HSE06 hybrid DFT predicts that As on Ge's site next to P on Ge's site in diamond-cubic Ge [Fd-3m] (net spin 1 μB at charge +1 and 0 μB at charge 0, in a metastable form at charge 0) (remark: the pair isn't bound at some charges) has a transition level above valence band (+1/0) of 0.43 eV and a transition level below conduction band (+1/0) of 0.36 eV.

DD-RSH-CAM gives a substitutional cadmium impurity at the hafnium site (Cd(Hf)) in 1T-HfS2 [P-3m1, No. 164] (remark: not converged with the cell's size; a charge may not be stable) a transition level above valence band (0/-1) of 0.55 eV, a transition level below conduction band (0/-1) of 1.51 eV, a transition level above valence band (-1/-2) of 0.62 eV and a transition level below conduction band (-1/-2) of 1.45 eV.

HISS predicts that a nitrogen interstitial defect (N(i)) in bixbyite In2O3 (total magnetic moment 1 μB for q = +2 and 2 μB for q = +1) (remark: this method missed its lab check) has a transition level above valence band (+2/+1) of 2.61 eV and a transition level below conduction band (+2/+1) of 0.93 eV.

r2SCAN+rVV10 with HSE06 band edges gives C on Ge's site in Ge4SeS3 [P-1] (an ordered alloy, on the 2i site with 2 S + 1 Se neighbours at a mean 2.47 Å) (remark: a charge may not be stable) a transition level above valence band (+2/+1) of 0.26 eV, a transition level below conduction band (+2/+1) of 1.36 eV, a transition level above valence band (+1/0) of 0.73 eV, a transition level below conduction band (+1/0) of 0.88 eV, a transition level above valence band (0/-1) of 0.94 eV and a transition level below conduction band (0/-1) of 0.68 eV.

DD-RSH-CAM + a hydrogenic model with r2SCAN's band mass predicts that interstitial Al in zinc-blende CdTe [F-43m] (remark: a lower state may be missing; spin-orbit coupling matters here, and is left out; the guest may have taken a host atom's site; this method missed its lab check) has a transition level above valence band (+1/0) of 1.95 eV and a transition level below conduction band (+1/0) of 0.01 eV.

DD-RSH-CAM predicts that Pt on Mg's site in Mg3CdTe4 [P-43m] (an ordered alloy) (remark: spin-orbit coupling matters here, and is left out; less sure for a partly filled d or f shell; a charge may not be stable) has a transition level above valence band (+2/+1) of 0.11 eV and a transition level below conduction band (+2/+1) of 3.24 eV.

HSE06 hybrid DFT predicts that a substitutional cadmium impurity at the titanium site (Cd(Ti)) in tetragonal TiSrO3 (total magnetic moment 1 μB for q = +1 and 0 μB for q = 0, metastable configuration at q = 0) (remark: depends on the cell's size; the host itself traps this carrier about as well; may include a distortion of the host itself) has a transition level above valence band (+1/0) of 0.49 eV and a transition level below conduction band (+1/0) of 2.86 eV.

r2SCAN+rVV10 + spin-orbit coupling gives Pb_W in free-standing monolayer 2H-WSe2 (remark: such values missed their lab check) a transition level above valence band (-1/-2) of 1.55 eV, a transition level below conduction band (-1/-2) of -0.14 eV and a transition level relative to the vacuum level (-1/-2) of -3.54 eV.

DD-r2SCAN gives the yttrium–fluorine complex (Y(Zr)–F(O)) in m-ZrO2 (global-minimum configuration found for each charge state) (remark: not checked against measurements) a transition level above valence band (+1/0) of 0.70 eV, a pressure coefficient of the transition level's height above the valence band (+1/0) of 4 meV/GPa and a pressure coefficient of the transition level's depth below the conduction band (+1/0) of -2 meV/GPa.

DD-r2SCAN predicts that the vacancy–tin complex (V(P)–Sn(In)) in zinc-blende InP [F-43m, No. 216] (global-minimum configuration found for each charge state) has a transition level above valence band (+2/0) of 0.76 eV, a pressure coefficient of the transition level's height above the valence band (+2/0) of -64 meV/GPa and a pressure coefficient of the transition level's depth below the conduction band (+2/0) of 151 meV/GPa.

HSE06 hybrid DFT gives the yttrium–hafnium complex (Y(Al)–Hf(Al)) in wurtzite AlN [P6_3mc, No. 186] (global-minimum configuration found for each charge state) (remark: its two charges lie on unlike sites or axes; not checked against measurements) a transition level above valence band (+1/0) of 4.53 eV, a pressure coefficient of the transition level's height above the valence band (+1/0) of 13 meV/GPa and a pressure coefficient of the transition level's depth below the conduction band (+1/0) of 31 meV/GPa.

HSE06 hybrid DFT predicts that the nitrogen–indium complex (N(i)–In(Ga)) in alpha-GaN (total magnetic moment 1 μB for q = 0 and 0 μB for q = -1) (remark: the pair isn't bound at some charges) has a transition level above valence band (0/-1) of 2.65 eV and a transition level below conduction band (0/-1) of 0.56 eV.

r2SCAN meta-GGA gives Bi on Si's site next to interstitial Cl in diamond cubic Si [Fd-3m] (net spin 0 μB at charge +2 and 1 μB at charge +1) (remark: one charge is never the lowest (negative U); the pair isn't bound at some charges; this method missed its lab check) a transition level above valence band (+2/+1) of 0.40 eV and a transition level below conduction band (+2/+1) of 0.38 eV.

DD-RSH-CAM predicts that a ruthenium interstitial defect (Ru(i)) in Dy2O3 [Ia-3, No. 206] (remark: a lower state may be missing; less sure for a partly filled d or f shell; a charge may not be stable; the carriers may be the host's own; the host's gap may be too wide; this method missed its lab check) has a transition level above valence band (+5/+4) of 0.67 eV and a transition level below conduction band (+5/+4) of 6.06 eV.

r2SCAN meta-GGA predicts that Fe on Ga's site next to interstitial Li in β-Ga2O3 [C2/m] (in its lowest form at each charge) (remark: the pair may not be bound; not checked against measurements) has a transition level above valence band (+2/+1) of 0.17 eV, a pressure coefficient of the transition level's height above the valence band (+2/+1) of 15 meV/GPa and a pressure coefficient of the transition level's depth below the conduction band (+2/+1) of 30 meV/GPa.

HISS predicts that a vacancy of Sc in cubic Sc2O3 [Ia-3] (on the Sc site with 6 O neighbours at a mean 2.12 Å, net spin 1 μB at charge +2 and 0 μB at charge +1) (remark: the same atoms are lower as another defect; the spin is unsure; may be a broken-symmetry spin state; this method missed its lab check) has a transition level above valence band (+2/+1) of 1.27 eV and a transition level below conduction band (+2/+1) of 5.38 eV.